Computed values

According to DFT-PBEsol, Pb_In in AlInZr₆ in P4/mmm (on 1 of 4 sublattice sites) has a DOS near E_F (about ±0.4 eV) of 0.939 states/eV per atom.
At the MS-B86bl level, Co₂Ti₅ in P-1 shows a DOS near E_F (about ±0.4 eV) of 0.943 states/eV per atom.
At the DFT-HSE06 level, neutral Ni_Al (next to 6 Al, 2 Cu, 2 Ni and 4 Pt) in Al₆CuNi₃Pt₂ in Amm2 (24 atoms/cell) shows a DOS near E_F (about ±0.4 eV) of 0.294 states/eV per atom.
According to DFT-HSE06, Al₄Ni₃Rh in P4/mmm has a DOS near E_F (about ±0.4 eV) of 0.282 states/eV per atom.